First-principles data

B2S3 (space group Cc, no. 9) (start: HSE06) was studied in derived from G₀W₀@HSE06, where its one-shot GW bandgap correction ΔEg on top of HSE06 equals 1.53 eV.

(NO2)Zr6(SO4)5F15 (space group P1, no. 1) (start: HSE06) was studied in derived from G₀W₀@HSE06, where its one-shot GW bandgap correction ΔEg on top of HSE06 equals 3.39 eV.

Rb2CdOF2 (space group Immm, no. 71) was studied in derived from G₀W₀@HSE06, where its one-shot GW bandgap correction ΔEg on top of HSE06 equals 1.23 eV.

Within derived from G₀W₀@HSE06, NaAuF2 (space group R-3m) is found to have a one-shot GW bandgap correction ΔEg on top of HSE06 of 1.15 eV.

Cs2PbCdO4 (space group I-4, no. 82) was studied in derived from G₀W₀@HSE06, where its one-shot GW bandgap correction ΔEg on top of HSE06 equals 0.86 eV.

Within derived from G₀W₀@HSE06, CaCdO2 (space group P4/mmm, no. 123) is found to have a one-shot GW bandgap correction ΔEg on top of HSE06 of 0.65 eV.

Na2CdZnBr4 (space group I-42m, no. 121) was studied in derived from G₀W₀@HSE06, where its one-shot GW bandgap correction ΔEg on top of HSE06 equals 1.50 eV.

chalcopyrite CdSiAs2 (space group I-42d) was studied in derived from G₀W₀@HSE06, where its one-shot GW bandgap correction ΔEg on top of HSE06 equals 0.23 eV.

Within derived from G₀W₀@HSE06, Rb2Pt3TiI6Cl6 (space group P-1) (start: HSE06) is found to have a one-shot GW bandgap correction ΔEg on top of HSE06 of 0.97 eV.

Cs8MoAs14S4 (space group C2, no. 5) (start: HSE06) was studied in derived from G₀W₀@HSE06, where its one-shot GW bandgap correction ΔEg on top of HSE06 equals 0.86 eV.

Cs9TaAs8I6 (space group P4, no. 75) (start: HSE06) was studied in derived from G₀W₀@HSE06, where its one-shot GW bandgap correction ΔEg on top of HSE06 equals 0.86 eV.

SiAs (space group Fd-3m, no. 227) (start: HSE06) was studied in derived from G₀W₀@HSE06, where its one-shot GW bandgap correction ΔEg on top of HSE06 equals 0.78 eV.

Within derived from G₀W₀@HSE06, Zr6NS5O21F15 (space group P1) (start: HSE06) is found to have a one-shot GW bandgap correction ΔEg on top of HSE06 of 2.34 eV.

Within derived from G₀W₀@HSE06, Rb4WS5 (space group P2_1/m, no. 11) (start: HSE06) is found to have a one-shot GW bandgap correction ΔEg on top of HSE06 of 1.06 eV.

Within derived from G₀W₀@HSE06, Zr2P3NO13 (space group Cc, no. 9) (start: HSE06) is found to have a one-shot GW bandgap correction ΔEg on top of HSE06 of 1.94 eV.

Within derived from G₀W₀@HSE06, TlAgF4 (space group I4_1/a, no. 88) is found to have a one-shot GW bandgap correction ΔEg on top of HSE06 of 1.45 eV.

Within derived from G₀W₀@HSE06, Na4CdO3 (space group P2_1/c, no. 14) is found to have a one-shot GW bandgap correction ΔEg on top of HSE06 of 1.22 eV.

Na4PbO4 (space group Cmcm) was studied in derived from G₀W₀@HSE06, where its one-shot GW bandgap correction ΔEg on top of HSE06 equals 1.42 eV.

Within derived from G₀W₀@HSE06, Ag2HgZnCl4 (space group I-42m) is found to have a one-shot GW bandgap correction ΔEg on top of HSE06 of 1.46 eV.

Within derived from G₀W₀@HSE06, Na2ZnSnO4 (space group I-42m, no. 121) is found to have a one-shot GW bandgap correction ΔEg on top of HSE06 of 1.31 eV.

Cs(N2O3)(NO3) (space group P1, no. 1) was studied in derived from G₀W₀@HSE06, where its one-shot GW bandgap correction ΔEg on top of HSE06 equals 2.47 eV.

Within derived from G₀W₀@HSE06, Na3Cd4VS8 (space group P-4) (start: HSE06) is found to have a one-shot GW bandgap correction ΔEg on top of HSE06 of 0.55 eV.

Within derived from G₀W₀@HSE06, CdI2Cl3 (space group P-1, no. 2) is found to have a one-shot GW bandgap correction ΔEg on top of HSE06 of 1.50 eV.

Rb3S2F (space group P4/mmm, no. 123) was studied in derived from G₀W₀@HSE06, where its one-shot GW bandgap correction ΔEg on top of HSE06 equals 1.77 eV.